- CoFeNi6 (space group Fm-3m): DFT-PBE density of states within about 0.2 eV of the Fermi level 1.146 states/eV per atom, spin polarisation near the Fermi level -76.34 %, largest spin moment on one atom 2.903 μB
- MgZn5P4 (space group P-42m): DFT-PBE (remark: doubtful) density of states within about 0.2 eV of the Fermi level 0.105 states/eV per atom
- Hf2ZrMoN4 (space group P3m1), +1.6% [11-20] uniaxial strain: DFT-PBEsol density of states within about 0.2 eV of the Fermi level 0.383 states/eV per atom, energy relative to the unstrained cell 2.837 meV/atom, uniaxial stress, positive in tension 5.532 GPa
- Li3SeS2 (space group P4/mmm), pressurized to 20 GPa: DFT-r2SCAN density of states within about 0.2 eV of the Fermi level 0.217 states/eV per atom